Calculated properties

monoclinic Al7BN8 [Cm, monoclinic], tungsten at the aluminum position (W_Al), an ordered alloy, on the 4b site with 4 N neighbours at a mean 1.90 Å / G₀W₀@r²SCAN + r²SCAN relaxation energies (remark: spin-orbit coupling matters here, and is left out; less sure for a partly filled d or f shell; an unsure finite-size correction; the host's gap may be too narrow; not converged with the cell's size; not checked against measurements) / transition level above valence band (+3/+2) 2.45 eV
β-Si3N4 [P63/m], Hg on Si's site, in its lowest form at each charge / HSE06 hybrid DFT (remark: not checked against measurements) / transition level above valence band (-1/-2) 1.56 eV / pressure coefficient of the transition level's height above the valence band (-1/-2) 13 meV/GPa / pressure coefficient of the transition level's depth below the conduction band (-1/-2) 1 meV/GPa
trigonal Te [P3121], I on Te's site / r²SCAN+rVV10 with HSE06 band edges + a hydrogenic model with r²SCAN's band mass (remark: an unsure finite-size correction; spin-orbit coupling matters here, and is left out; this method missed its lab check) / transition level above valence band (+1/0) 0.61 eV / transition level below conduction band (+1/0) 0.00 eV
4H-SiC, tungsten interstitial (W_i), net spin 0 μB at charge +4 and 1 μB at charge +3 / r2SCAN meta-GGA (remark: an unsure charge correction; one charge would lose its carrier to a band; this method missed its lab check) / transition level above valence band (+4/+3) -0.23 eV / transition level below conduction band (+4/+3) 2.84 eV
C on S's site beside C on S's site in the same plane in free-standing monolayer 2H-MoS2 / r²SCAN+rVV10 (remark: such values missed their lab check) / transition level above valence band (-1/-2) 2.34 eV / transition level below conduction band (-1/-2) -0.58 eV / transition level relative to the vacuum level (-1/-2) -3.82 eV
zinc-blende SiGe, mercury at the silicon position (Hg_Si), an ordered alloy, net spin 3 μB at charge +1 and 2 μB at charge 0 / HISS (remark: the spin is unsure; this method missed its lab check) / transition level above valence band (+1/0) 0.16 eV / transition level below conduction band (+1/0) 1.19 eV
substitutional defect Se_Mo in an unsupported 2H-MoSe2 sheet one monolayer thick / dielectric-dependent range-separated hybrid r²SCAN (remark: the defect holds the carrier little better than the perfect sheet does; an unsure charge correction; such values missed their lab check) / transition level above valence band (-1/-2) 2.62 eV / transition level below conduction band (-1/-2) -0.18 eV / transition level relative to the vacuum level (-1/-2) -3.37 eV
α-Al2O3 [R-3c, rhombohedral], lithium at the aluminum position (Li_Al), in its lowest form at each charge / HSE06 hybrid DFT (remark: not checked against measurements) / transition level above valence band (-1/-2) 1.47 eV / pressure coefficient of the transition level's height above the valence band (-1/-2) 2 meV/GPa / pressure coefficient of the transition level's depth below the conduction band (-1/-2) 49 meV/GPa
V_Pt center (V = vanadium) in free-standing monolayer PtSe2 (1T polytype) / HSE06 hybrid DFT (remark: such values missed their lab check) / transition level above valence band (+1/0) -0.02 eV / transition level below conduction band (+1/0) 2.00 eV / transition level relative to the vacuum level (+1/0) -6.16 eV / transition level above valence band (0/-1) 0.91 eV / transition level below conduction band (0/-1) 1.07 eV / transition level relative to the vacuum level (0/-1) -5.22 eV
α-GaN, tungsten interstitial (W_i), net spin 1 μB at charge +1 and 0 μB at charge 0 / HISS (remark: the same atoms are lower as another defect; this method missed its lab check) / transition level above valence band (+1/0) 3.20 eV / transition level below conduction band (+1/0) 0.86 eV
Te vacancy filled by OH in a freestanding 2H-MoTe2 monolayer / dielectric-dependent range-separated hybrid r²SCAN (remark: the same atoms are lower as another defect; such values missed their lab check) / transition level above valence band (+1/0) 1.12 eV / transition level below conduction band (+1/0) 0.79 eV / transition level relative to the vacuum level (+1/0) -4.28 eV / transition level above valence band (0/-1) 1.58 eV / transition level below conduction band (0/-1) 0.33 eV / transition level relative to the vacuum level (0/-1) -3.82 eV
monoclinic ZrO2, titanium interstitial (Ti_i) / HSE06 hybrid DFT (remark: a lower state may be missing; less sure for a partly filled d or f shell; the host's gap may be too narrow; this method missed its lab check) / transition level above valence band (+4/+3) 2.53 eV / transition level below conduction band (+4/+3) 2.73 eV / transition level above valence band (+3/+2) 3.23 eV / transition level below conduction band (+3/+2) 2.03 eV / transition level above valence band (+2/+1) 4.10 eV / transition level below conduction band (+2/+1) 1.17 eV
N_S defect in a free-standing 1T-SnS2 monolayer / r²SCAN+rVV10 (remark: the same atoms are lower as another defect; such values missed their lab check) / transition level above valence band (+2/+1) -0.11 eV / transition level below conduction band (+2/+1) 2.06 eV / transition level relative to the vacuum level (+2/+1) -7.22 eV / transition level above valence band (+1/0) -0.14 eV / transition level below conduction band (+1/0) 2.09 eV / transition level relative to the vacuum level (+1/0) -7.25 eV
hexagonal BN, nickel at the boron position (Ni_B) / HSE06 hybrid DFT (remark: less sure for a partly filled d or f shell; a charge may not be stable; the host's gap may be too narrow; this method missed its lab check) / transition level above valence band (-1/-2) 5.46 eV / transition level below conduction band (-1/-2) 0.05 eV
monoclinic HfO2 [P21/c], Mg on Hf's site, net spin 1 μB at charge +1 and 0 μB at charge 0 / HISS (remark: the same atoms are lower as another defect; this method missed its lab check) / transition level above valence band (+1/0) 1.18 eV / transition level below conduction band (+1/0) 5.40 eV
monoclinic ScAl7N8 [Cm, monoclinic], chromium at the scandium position (Cr_Sc), an ordered alloy / G₀W₀@r²SCAN + r²SCAN relaxation energies (remark: less sure for a partly filled d or f shell; an unsure finite-size correction; the carriers may be the host's own; a charge may not be stable; the host's gap may be too narrow; not converged with the cell's size; not checked against measurements) / transition level above valence band (+3/+2) 0.51 eV
alpha-quartz GeO2, hydrogen–vacancy complex (H_i–V_Ge), in its lowest form at each charge / DD-r²SCAN (remark: not checked against measurements) / transition level above valence band (0/-1) 4.51 eV / pressure coefficient of the transition level's height above the valence band (0/-1) -19 meV/GPa / pressure coefficient of the transition level's depth below the conduction band (0/-1) 66 meV/GPa
c-Si, cobalt interstitial (Co_i), in its lowest form at each charge / HSE06 hybrid DFT (remark: the spin is unsure) / transition level above valence band (+1/0) 1.10 eV / pressure coefficient of the transition level's height above the valence band (+1/0) 9 meV/GPa / pressure coefficient of the transition level's depth below the conduction band (+1/0) -26 meV/GPa; vs lab value: Si (Fd-3m): defect level above the valence band 0.31 eV (for Co, donor, assigned to interstitial Co, site assignment unconfirmed)
anatase (TiO2), rhenium at the titanium position (Re_Ti) / r²SCAN with HSE06 band edges (remark: spin-orbit coupling matters here, and is left out; less sure for a partly filled d or f shell; the host's gap is unsure) / transition level above valence band (+3/+2) 2.28 eV / transition level below conduction band (+3/+2) 1.35 eV / transition level above valence band (+2/+1) 2.63 eV / transition level below conduction band (+2/+1) 1.00 eV / transition level above valence band (+1/0) 2.93 eV / transition level below conduction band (+1/0) 0.70 eV
cubic Y2O3, silver at the yttrium position (Ag_Y), on the 8a site with 6 O neighbours at a mean 2.28 Å / r²SCAN with HSE06 band edges (remark: less sure for a partly filled d or f shell; the host's gap may be too narrow) / transition level above valence band (-1/-2) 2.65 eV / transition level below conduction band (-1/-2) 3.00 eV
a vacancy of In beside a vacancy of Se in free-standing monolayer InSe / r²SCAN+rVV10 + spin-orbit coupling (remark: such values missed their lab check) / transition level above valence band (0/-1) 1.01 eV / transition level below conduction band (0/-1) 1.04 eV / transition level relative to the vacuum level (0/-1) -5.23 eV
single N-for-O substitution in amorphous-phase InGaZnO4, at an O site originally bonded to Ga at 1.92 Å, Zn at 1.94 Å, Zn at 1.99 Å, Zn at 2.06 Å / HSE06 hybrid DFT (remark: a learned potential made the glass; not checked against measurements, and a related check on crystals missed; one site in one model) / transition level above valence band (+1/-1) 1.27 eV
Ge-for-S substitution in suspended single-layer GeS with puckered (phosphorene-like) structure / r²SCAN+rVV10 (remark: an unsure charge correction; such values missed their lab check) / transition level above valence band (+2/+1) -0.90 eV / transition level below conduction band (+2/+1) 2.88 eV / transition level relative to the vacuum level (+2/+1) -6.23 eV / transition level above valence band (-1/-2) 2.35 eV / transition level below conduction band (-1/-2) -0.37 eV / transition level relative to the vacuum level (-1/-2) -2.98 eV
diamond (C), substitutional iron impurity (Fe_C), net spin 0 μB at charge 0 and 1 μB at charge -1 / DD-r²SCAN / transition level above valence band (0/-1) 4.08 eV / transition level below conduction band (0/-1) 1.50 eV
α-Ge, chlorine interstitial (Cl_i) / DD-RSH-CAM + a hydrogenic model with r²SCAN's band mass (remark: an unsure finite-size correction; a lower state may be missing; spin-orbit coupling matters here, and is left out; too shallow, from the light mass at Γ; this method missed its lab check) / transition level above valence band (+1/0) 0.71 eV / transition level below conduction band (+1/0) 0.00 eV
zinc-blende InP, phosphorus vacancy (V_P), net spin 0 μB at charge +3 and 1 μB at charge +2 / HISS (remark: one charge is never the lowest (negative U); this method missed its lab check) / transition level above valence band (+3/+2) 0.65 eV / transition level below conduction band (+3/+2) 1.07 eV
N on O's site in amorphous In-Ga oxide (In:Ga = 1:1), at an O site originally bonded to Ga at 1.88 Å, Ga at 1.90 Å, In at 2.18 Å / HSE06 hybrid DFT (remark: a learned potential made the glass; not checked against measurements, and a related check on crystals missed; one site in one model; may include the glass's own relaxation) / transition level above valence band (+1/-1) 1.93 eV
quartz (SiO2) [P3221, trigonal], antimony at the silicon position (Sb_Si), net spin 1 μB at charge 0 and 0 μB at charge -1, in a metastable form at charge 0 / HISS (remark: this method missed its lab check) / transition level above valence band (0/-1) 4.83 eV / transition level below conduction band (0/-1) 4.14 eV
ZB GaAs, aluminum interstitial (Al_i) / HSE06 + a hydrogenic model with r²SCAN's band mass (remark: a lower state may be missing; the guest may have taken a host atom's site; spin-orbit coupling matters here, and is left out; this method missed its lab check) / transition level above valence band (+1/0) 1.36 eV / transition level below conduction band (+1/0) 0.00 eV
1T-HfS2 [P-3m1, trigonal], tungsten interstitial (W_i) / HSE06 hybrid DFT (remark: a lower state may be missing; not converged with the cell's size; spin-orbit coupling matters here, and is left out; a less sure level; less sure for a partly filled d or f shell; a charge may not be stable; this method missed its lab check) / transition level above valence band (+4/+3) 0.12 eV / transition level below conduction band (+4/+3) 1.71 eV
Ni adatom on freestanding monolayer 1T-HfSe2 / dielectric-dependent range-separated hybrid r²SCAN (remark: the same atoms are lower as another defect; such values missed their lab check) / transition level above valence band (+1/0) 0.71 eV / transition level below conduction band (+1/0) 1.34 eV / transition level relative to the vacuum level (+1/0) -5.78 eV
an extra Zn atom in amorphous Si3N4, mean over cells' lowest sites / DD-PBE0 on r²SCAN geometries (remark: not checked against measurements; a learned potential made the glass; the guest binds to a flaw of the glass in some cells; a charge between them is left out, as it didn't stay on the guest) / transition level above valence band (+2/0) 2.28 eV